Calculated properties

r2SCAN+rVV10 run on ErSeI [Pmmn] finished: average volume per atom = 34 Å3/atom
r²SCAN run on Cu2InBS4 [I-4], calculated at 600 K finished: a-axis lattice thermal conductivity = 2.0 W/(m K), κL along b = 2.0 W/(m K), phonon thermal conductivity parallel to c = 2.0 W/(m K)
r2SCAN and HSE06 run on Ba2CrNbS6 [C2/m] finished: electronic dielectric constant = 8.93, ε0 − ε∞ = 35.2, RI = 2.99, birefringence δ = 0.255, below-gap reflectance = 0.248, electronic part of the polarisability (αel) = 40.0 Å³ per formula unit
r²SCAN run on CuGaO2 [Pna2_1] finished: stiffness coefficient c44 = 1.0 GPa, stiffness coefficient c55 = 13.9 GPa, stiffness coefficient c66 = 6.6 GPa
HSE06 run on cubic MgZrF6 finished: electronic dielectric constant = 1.90, RI = 1.38, birefringence δ = 0.000, below-gap reflectance = 0.025, electronic part of the polarisability (αel) = 7.02 Å³ per formula unit
HSE06 run on Pt3CrO8 [P6_3mc] finished: electronic dielectric constant = 9.95, RI = 3.15, birefringence δ = 0.555, below-gap reflectance = 0.269, electronic part of the polarisability (αel) = 24.7 Å³ per formula unit
r²SCAN run on MnGa2SeS3 [P1], calculated at 300 K finished: frequency at 50% cumulative lattice thermal conductivity for 100 nm grains = 54 cm^-1, frequency at 90% cumulative lattice thermal conductivity for 100 nm grains = 97 cm^-1
r²SCAN run on Nb21S8 [I4/m], calculated at 300 K (remark: metallic, and in good metals electrons carry most of the heat; the lattice part leaves out scattering by electrons, so may be too high) finished: κL ∥ a (within one 100 nm grain) = 2.8 W/(m K), lattice thermal conductivity along the b axis within a single 100 nm grain = 2.8 W/(m K), lattice thermal conductivity along the c axis within a single 100 nm grain = 10 W/(m K)